DFT results

Task: estimate the harmonic transition-state theory on RPBE//rev-vdW-DF2 result for the reaction CH2* → CH* + H* on Mo(111).
Answer: log10 of the forward rate constant in s⁻¹ (200 °C) 9.4, log10 of the forward rate constant in s⁻¹ (300 °C) 10.0, log10 of the forward rate constant in s⁻¹ (400 °C) 10.4 and log10 of the backward rate constant in s⁻¹ (300 °C, per site at unit coverages) 6.1

Task: estimate the harmonic transition-state theory on r2SCAN+rVV10//rev-vdW-DF2 result for loss of a C atom from CNH* to the Ru(10-15) surface, leaving NH* + C* (remark: the same calculation in rev-vdW-DF2 missed its lab check on barriers).
Answer: log10 of the forward rate constant in s⁻¹ (200 °C) 1.7, log10 of the forward rate constant in s⁻¹ (300 °C) 3.7, log10 of the forward rate constant in s⁻¹ (400 °C) 5.1 and log10 of the backward rate constant in s⁻¹ (300 °C, per site at unit coverages) 2.9